Simulation summary

| crystal | space group | case | functional | mean transverse strain [%] |
|---|---|---|---|---|
| nickel metasilicate (NiSiO3) | R-3 | uniaxially strained by -0.75% along [0001] | HSE | 0.149 |